Calculated properties

1. Ca2 Ce1 P4 Pa1 [P2/m]: r²SCAN energy of formation -1.53 eV/atom
2. As2 Pd8 Sn1 [C2/m], Sn-119 Mossbauer data: r²SCAN isomer shift against CaSnO3 or SnO2 (Sn) 1.54 mm/s, quadrupole splitting (Sn) 0.93 mm/s, field gradient Vzz (Sn) -10.8 ×10²¹ V/m², field gradient's asymmetry (Sn) 0.50